IGZO (P2/m), missing oxygen atom adjacent to a missing oxygen atom (V_{O}–V_{O}), Ga and Zn ordered in rows, charge +2, on the O site with 1 Zn at 1.98 Å and 3 In at 2.15 to 2.17 Å, atom: O with 2 Ga at 1.89 to 1.93 Å and 2 Zn at 2.04 to 2.09 Å, 4.3 Å from the defect by PBEsol ΔSCF on r2SCAN geometries (remark: such values missed their lab check) → O 1s BE shift referenced to the same crystallographic site in the pristine host 0.94 eV, O 1s XPS chemical shift vs. the mean of all oxygen sites in the defect-free crystal 1.21 eV
monoclinic ZrO2 (P21/c), Ge on Zr's site, charge -2, atom: O with 1 Ge at 1.96 Å and 2 Zr at 2.03 to 2.13 Å, 2.0 Å from the defect by PBEsol ΔSCF on r2SCAN geometries (remark: such values missed their lab check) → O 1s BE shift referenced to the same crystallographic site in the pristine host -0.45 eV, O 1s XPS chemical shift vs. the mean of all oxygen sites in the defect-free crystal -0.68 eV
TiN(111)/orthorhombic Hf0.5Zr0.5O2/TiN(111) stack with 5.6 additional O atoms per nm², O atom (bonded to 2 Zr at 2.08 to 2.28 Å and 2 Hf at 2.16 to 2.21 Å; 2.4 Å from the defect's centre; 4.1 Å into the orthorhombic Hf0.5Zr0.5O2 from the electrode's outer plane that the polarization points away from) at an O vacancy (3.8 Å into the orthorhombic Hf0.5Zr0.5O2 from the electrode's outer plane that the polarization points away from) in a stack by r2SCAN ΔSCF (remark: atoms' shifts narrowly missed their lab check; one small model of the interface; the oxide has a head-to-head domain wall) → defect-induced shift in the O 1s binding energy of the same atom 0.08 eV
a-SiO2 functionalized with OH at 4.1 groups/nm², O atom (in C4H11OSi; bonded to C and Si; accepting an H bond from O) of the adsorbed product of the step O-H* + SiMe3(OEt) → O-SiMe2(OEt)* + CH4, 0.69 nm⁻² coverage by r2SCAN ΔSCF on r2SCAN+rVV10 geometries (remark: not checked against measurements; one small patch, and a learned potential made the glass; the surface is metastable, as it has a lower form; the product may have lower forms) → core-level O 1s binding-energy shift (relative to O bonded to C and Si in gaseous SiMe3(OEt)) 0.61 eV, initial-state part of the O 1s shift (relative to O bonded to C and Si in gaseous SiMe3(OEt)) 1.37 eV, final-state (screening) part of the O 1s shift (relative to O bonded to C and Si in gaseous SiMe3(OEt)) -0.76 eV
clean RuAl(110) slab, O atom (bonded to C and Ti, and to Ru of the surface) of intact adsorbed Ti(OMe)4, 1.00 nm⁻² coverage by r2SCAN ΔSCF on r2SCAN+rVV10 geometries (remark: not checked against measurements) → core-level O 1s binding-energy shift (relative to O bonded to C and Ti in gaseous Ti(OMe)4, after adding the adsorbate-free surface's work function) -1.04 eV, initial-state part of the O 1s shift (relative to O bonded to C and Ti in gaseous Ti(OMe)4, after adding the adsorbate-free surface's work function) 1.39 eV, final-state (screening) part of the O 1s shift (relative to O bonded to C and Ti in gaseous Ti(OMe)4, after adding the adsorbate-free surface's work function) -2.43 eV
α-Al2O3 (R-3c), La on Al's site next to a vacancy of O, charge 0, atom: O with 3 Al at 1.83 to 1.92 Å and 1 La at 2.58 Å, 2.6 Å from the defect by PBEsol ΔSCF on r2SCAN geometries (remark: such values missed their lab check) → binding-energy shift of the O 1s photoemission peak from its position in the defect-free material -0.65 eV
hafnium silicate (I4_1/amd), missing silicon atom adjacent to a missing oxygen atom (V_{Si}–V_{O}), charge -2, atom: O with 2 Hf at 1.92 to 1.99 Å, 1.7 Å from the defect by PBEsol ΔSCF on r2SCAN geometries (remark: such values missed their lab check) → binding-energy shift of the O 1s photoemission peak from its position in the defect-free material -2.90 eV
amorphous Al2O3 on amorphous InGaZnO4, O atom (bonded to 3 Al at 1.80 to 1.91 Å; 1.9 Å from the defect's centre; 5.2 Å into the amorphous Al2O3 from the interface) at an O vacancy with added 2 F (charge 0; 5.6 Å into the amorphous Al2O3 from the interface) in a stack by HSE06 ΔSCF (remark: atoms' shifts narrowly missed their lab check; one small model of the interface; the band offset between the layers probably has the wrong sign) → O 1s binding energy shift relative to the average inside the defect-free amorphous InGaZnO4 1.13 eV